formula  symmetry  system  method  remark  v_F (Fermi-surface average) [×10⁵ m/s]
hexagonal Laves phase HfAl2  -  cell and coordinates from the r²SCAN meta-GGA  GGA-PBEsol  -  3.72
Mg3Pd  P63cm  cell and coordinates from the r²SCAN meta-GGA  GGA-PBEsol  -  7.53
NiBi2  C2/m  r2SCAN-optimized geometry with lattice parameters b < c < a  LAK  -  6.15
CrB-type scandium monosilicide  -  r2SCAN-relaxed structure, c < a < b  r²SCAN  -  4.91
B2 LuAu  Pm-3m  r2SCAN structure  GGA-PBEsol  -  8.03
Lu3NiGa5  P-62m  r2SCAN structure  r2SCAN+SOC  -  5.21
LaPt  Cmcm  after r2SCAN structural relaxation, unit cell with a < c < b  r2SCAN+SOC  -  6.00
nickel antimony sulfide  P213  cell and coordinates from the r²SCAN meta-GGA  r²SCAN  -  3.58
TaRhGe  Pnma  r2SCAN structure, axes b < a < c  LAK  -  2.98
Sc3OsC4  C2/m  r2SCAN-optimized geometry with lattice parameters b < c < a  r²SCAN  -  4.60
Y5Ge3C  P63/mcm  cell and coordinates from the r²SCAN meta-GGA  GGA-PBEsol  -  2.16
β-MgPd3  Pm-3m  cell and coordinates from the r²SCAN meta-GGA  LAK  -  6.56
B2 PdBe  -  cell and coordinates from the r²SCAN meta-GGA  GGA-PBEsol  the lattice has imaginary phonons at 295 K in one or more functionals  8.24
La3Ni3Zn  Cmcm  r2SCAN-relaxed structure, a < b < c  LAK  -  3.16
NiPdSi  P-62m  cell and coordinates from the r²SCAN meta-GGA  HSE  -  7.12
Ca2Cu2Ga  Immm  r2SCAN structure, axes a < b < c  LAK  -  6.78
platinum cobaltate delafossite  -  cell and coordinates from the r²SCAN meta-GGA  r²SCAN  -  10.5
MgZn2-type LuRe2  -  cell and coordinates from the r²SCAN meta-GGA  GGA-PBEsol  -  4.28
SrNi5P3  Cmcm  after r2SCAN structural relaxation, unit cell with a < c < b  HSE  -  4.31
LuNiGe  Pnma  r2SCAN structure, axes b < a < c  HSE  -  6.04
Y2Ir3Si5  Ibam  r2SCAN structure, axes c < a < b  LAK  -  3.88
Li2CdSn  Fm-3m  cell and coordinates from the r²SCAN meta-GGA  HSE  the lattice has imaginary phonons at 295 K in one or more functionals  11.4
HfPtSi  Pnma  r2SCAN structure, axes b < a < c  LAK  its Fermi surface is small, so slight doping could change this greatly  3.89
CaGa  Cmcm  r2SCAN structure, axes a < c < b  GGA-PBEsol  the lattice has imaginary phonons at 295 K in one or more functionals  5.91
SrHg3  P63/mmc  cell and coordinates from the r²SCAN meta-GGA  r²SCAN  -  7.96
C40 VSi2  P6222  r2SCAN structure  GGA-PBEsol  -  2.66
anti-Th3P4-type La4Sb3  -  cell and coordinates from the r²SCAN meta-GGA  GGA-PBEsol  without dispersion, so weakly bound layers or chains may lie too far apart  2.08
A15 Nb3Os  Pm-3n  r2SCAN structure  GGA-PBEsol  -  4.68
perovskite LaPdO3  -  r2SCAN-relaxed structure, c < a < b  r²SCAN  -  4.25
Ca3Al2Ge2  Immm  r2SCAN-relaxed structure, a < b < c  GGA-PBEsol  -  5.07
La2AuP2O  C2/m  r2SCAN-optimized geometry with lattice parameters b < c < a  r²SCAN  its Fermi surface is small, so slight doping could change this greatly; it has a gap, or nearly one, in some functional, so may be no metal  2.71
MoAl12  Im-3  r2SCAN structure  LAK  -  6.42